{"formula": "ZnAu2RhO4", "sg": "P2/m", "xc": "r2SCAN", "volume per atom [A^3/atom]": 12}